formula & system & functional & remark & impurity segregation energy at its preferred segregation site, relative to its preferred site in bulk rhodium (negative if bound) [eV] \\
\hline
Cu-decorated Σ3(111)/[1-10] coherent twin GB in fcc-Rh & with 1.33 solute atoms per square nanometre & RPBE & the same calculation in r2SCAN missed its lab check & -0.09 \\